compound & symmetry & theory & remark & mixing energy relative to Al₂HfN₂ and Y₂HfN₂ in the R-3m structure [meV atom⁻¹] \\
\hline
monoclinic YAlHfN₂ & C2/m, no. 12 & r2SCAN meta-GGA & doubtful: it includes the strain energy of another functional's geometry & -55.76 \\